First-principles data

## β-Si3N4, point defect Ir(i), net spin 1 μB at charge +2 and 2 μB at charge +1
r2SCAN results
remark: such values missed their lab check
reorganisation energy λ for q = +2, starting at the q = +1 equilibrium geometry: 1.02 eV
mean number of phonons emitted (Huang–Rhys factor) on relaxing in charge state +2 from the charge +1 geometry: 18
accepting-mode phonon energy ħΩ for charge state +2, along the +2/+1 configuration coordinate: 50 meV
reorganisation energy λ for q = +1, starting at the q = +2 equilibrium geometry: 1.05 eV
mean number of phonons emitted (Huang–Rhys factor) on relaxing in charge state +1 from the charge +2 geometry: 22
accepting-mode phonon energy ħΩ for charge state +1, along the +2/+1 configuration coordinate: 42 meV

## alpha-quartz SiO2 (space group P3221), Cr on Si's site, charge -1, spin 3/2, about C2 symmetry, nucleus: O with 1 Si at 1.58 Å and 1 Cr at 1.83 Å, 1.83 Å from the atom with the most spin, mean of 2 alike
PBEsol on HSE06 geometries results
¹⁷O Fermi contact term: 0.70 MHz
¹⁷O dipolar hyperfine coupling T (A∥ = a_iso + 2T): 2.10 MHz
¹⁷O nuclear quadrupole coupling e²Qq/h: -3.82 MHz
net unpaired spin inside the atomic Voronoi polyhedron: 0.056 electrons

## Σ21 (541)[-111] symmetric tilt grain boundary in CsCl-type RuAl
r2SCAN results
remark: not checked against measurements
separation energy: 3.61 J m-2

## non-crystalline SiC hydrogenated to 42 at.% H (cell formula Si40C44H60), reaction Si-Si + HCl → Si-Cl + H-Si of one molecule with one Si-Si bond, at one 2.28 Å bond picked for a low transition state, with the attacked Si bonded to 2 C and 2 Si, and the leaving Si to 3 C and 1 Si at angles of 103°, 112° and 117° to the bond
transition-state theory on r²SCAN+rVV10 results
remark: not checked against measurements; the glass is a bond-switching model; other bonds change too; no tunnelling or back reaction
log10 of the attempt frequency in s⁻¹ at 25 °C, including the zero-point energy factor: 13.5
log10 of the rate constant in s⁻¹ from the pre-reaction complex at 400 °C: 5.8
log10 per-bond rate (s⁻¹, equilibrated with 1 bar of gas, 400 °C): -3.1
log10 of the attempt frequency in s⁻¹ at 400 °C, including the zero-point energy factor: 12.9
log10 of the rate constant in s⁻¹ from the pre-reaction complex at 900 °C: 8.7
log10 per-bond rate (s⁻¹, equilibrated with 1 bar of gas, 900 °C): 0.7

## pair of neutral Br and Sb atoms in vacuum, lowest electronic state found, relative to the separate atoms
scalar-relativistic PBE0 results
remark: not checked against measurements
interaction potential at an internuclear distance of 0.7 Å: 890.4 eV
interaction potential at an internuclear distance of 0.8 Å: 542.6 eV
interaction potential at an internuclear distance of 0.9 Å: 333.8 eV
interaction potential at an internuclear distance of 1 Å: 211.6 eV
interaction potential at an internuclear distance of 1.1 Å: 138.4 eV
interaction potential at an internuclear distance of 1.2 Å: 92.30 eV

## β-MgPd3 (space group Pm-3m), (111) top surface, current along [10-1], single crystal with fully diffuse surfaces
r²SCAN + a Boltzmann size-effect model results
remark: not checked against measurements; its bulk resistivity comes from a calculation that missed its lab check
electrical resistivity at T = 295 K for a square cross-section interconnect line with 5 nm width: 27.1 micro-ohm cm
electrical resistivity at T = 295 K for a square cross-section interconnect line with 10 nm width: 18.1 micro-ohm cm
electrical resistivity at T = 295 K for a square cross-section interconnect line with 20 nm width: 13.2 micro-ohm cm

## ZnInGaO4 (space group R3m), interstitial Ar
DD-RSH-CAM results
remark: the carriers may be the host's own; a lower state may be missing; this method missed its lab check
most positive stable charge state: 2 e
lowest stable charge state: 0.00 e

## Mg-Hf co-doped wurtzite GaN with 12.5% Mg and 12.5% Hf on the cation sites, stress-free, one quasi-random Ga36Mg6Hf6N48 cell
r²SCAN+rVV10 results
remark: this method missed its lab check
optical dielectric constant normal to the c-axis: 5.53
high-frequency dielectric constant parallel to the c axis: 5.77

## α-AlF3(01-12) at the hexacoordinated surface site, vacancy left by removing a top Al atom (originally bonded to 6 F) and 3 F, 1.92 nm² cell
RPBE//r²SCAN+rVV10 results
remark: not checked against measurements
change in energy once the other metal atoms can change sites: -0.20 eV

## amorphous In-Zn mixed oxide with a molar In-to-Zn ratio of 5:1, O atom (bonded to 3 In at 2.08 to 2.19 Å), defect-free, quenched sample 2
r²SCAN with semicore states results
remark: such values missed their lab check; a learned potential made the glass
C_Q(¹⁷O): 4.15 MHz

## single W atom adsorbed on monolayer MoTe2
PBEsol results
remark: the same calculation in r2SCAN+rVV10 missed its lab check on barriers; the adatom is metastable, as it's lower once it enters or rearranges the surface; it may sink or react before it hops
lowest-barrier direction's hop activation energy: 0.544 eV

## wurtzite AlN with Mg on 8.33% of the cation sites and Ti on 8.33% of the cation sites, (0001) film at 0% biaxial strain, one quasi-random Al40Mg4Ti4N48 cell, lowest unconstrained path found for polarization reversal in 48 formula units
r²SCAN+rVV10 results
transition-state cell volume normalized per cation site: 21.67 Å^3
axial ratio c/a at the transition state: 1.606
theoretical electronic band gap (at the transition state): 2.3 eV

## gas-phase reaction Rh(cod)Cp → RhCp + cod, cod: 1,5-cyclooctadiene
a collision-limit estimate on CCSD(T)//PBE0-D3(BJ) with Lindemann falloff results
remark: not checked against measurements; the products need a change of spin
log10 of the upper-bound rate coefficient in s⁻¹ (300 °C, 100 Pa N2 buffer gas): -15.0

## Ge–O bond cleavage in GeCl2(OH)-OGeH3 (a cluster model of GeO2) by HF2⁻ in aqueous solution, 3 further explicit waters, etchant at 1 mol/L, associative path
ωB97M-V/SMD//B3LYP-D4 results
remark: this method missed its lab check
in vacuo electronic energy contribution to the free energy of activation at 25 °C: -94.6 kJ mol⁻¹
continuum solvation contribution to ΔG‡ at 25 °C: 60.6 kJ mol⁻¹
ΔZPVE term in ΔG‡ (25 °C): 10.0 kJ mol⁻¹
thermal correction to ΔH‡ at 25 °C (ZPE not included): -0.5 kJ mol⁻¹
entropy term (-TΔS) of the free energy barrier at 25 °C: 57.4 kJ mol⁻¹

## bare Si(001)-2×1, band of the umbrella of CH3 bonded to Si (one mode per cell) at the reacting site after the step SiH3CH3(g) → SiH2CH3* + H* (at the two atoms of one dimer (bare Si and bare Ge)), 2.4 nm² cell
PBEsol results
remark: not checked against measurements; the product may have lower forms
surface-normal component of the infrared intensity per cell: 0.5 km/mol

## zinc-blende InSb (space group F-43m), Zn on In's site
r²SCAN+rVV10 with HSE06 band edges results
remark: this method missed its lab check
most positive stable charge state: 0.00 e
lowest stable charge state: -1 e